First-principles data

bare β-Si3N4(10-10), recoil ejection of Si from the surface, outward normal impulse on the silicon atom, bound to the surface via 3 nitrogen neighbors and recessed 0.08 Å from the highest atom, 1.32 nm² simulation cell at 0 K; r2SCAN molecular dynamics (remark: not checked against measurements); energy threshold for recoil-induced ejection (E_thr): 14.0 eV; threshold recoil energy normalized to the frozen-atom removal energy: 1.04
Cl/Al(110) at a coverage of 6.7 atoms/nm², recoil ejection of Cl from the surface, Cl knocked outward at 0° to the surface normal, no atom higher, 1 Cl-Al bond to the substrate, 0.90 nm² supercell at 0 K; r2SCAN molecular dynamics (remark: this method missed its lab check on differences between elements' cohesive energies; the fragment may still share charge with the slab where its flight was stopped); energy threshold for recoil-induced ejection (E_thr): 4.79 eV; threshold recoil energy normalized to the frozen-atom removal energy: 1.29
bare α-quartz SiO2(0001) surface, its dangling bonds closed by Si–O–Si bridges, with HCl added (7.0 per nm²), recoil ejection of H from the surface, kick along the outward normal to the H atom and not to its ligands, which has 1 H-Cl bond to the surface or its ligands and lies 0.05 Å below the highest atom, 1.44 nm² cell at 0 K; r2SCAN molecular dynamics (remark: not checked against measurements; a weaker kick sends it skimming sideways, and might free it in the end); energy threshold for recoil-induced ejection (E_thr): 5.99 eV; threshold recoil energy normalized to the frozen-atom removal energy: 1.31
fluorinated monoclinic HfO2(-111), with 18.3 F per nm², then modified (O replaced by 2 F: 2.3 per nm²), recoil ejection of HfF from the surface, HfF kicked as a whole normal to and out of the surface, 4 Hf-F and 1 Hf-O bonds to the surface, Hf lying 2.01 Å below the top atom, 1.31 nm² lateral cell, 0 K; r2SCAN molecular dynamics (remark: not checked against measurements; may be off, as the trajectory didn't conserve energy well; the threshold for a recoil of one of its atoms alone could be quite different); threshold recoil energy at which the Hf leaves as HfF3: 11.8 eV